Simulation summary

According to r²SCAN, PtCu6 [R-3, no. 148] has an E_form of -0.1 eV atom⁻¹.
At the HSE level, CsCu3O2 [P-3m1, no. 164] shows an E_form of -0.8 eV atom⁻¹.
At the r²SCAN level, Sc2Ru12P7 [P-6, no. 174] shows an E_form of -0.8 eV atom⁻¹.
According to GGA-PBEsol, V5SiC2 [I4/mcm] has an E_form of -0.6 eV atom⁻¹.
At the r2SCAN+rVV10 level, BiCdO2Br [I4mm] shows an E_form of -1.3 eV atom⁻¹.
According to r2SCAN+rVV10, Hg8Cd3TiTe12 [P1, no. 1] has an E_form of -0.3 eV atom⁻¹.
According to HSE, Mg7MnTa16O48 [Fmmm, no. 69] has an E_form of -2.9 eV atom⁻¹.
At the r²SCAN level, Hf5Te4 [I4/m, no. 87] shows an E_form of -0.7 eV atom⁻¹.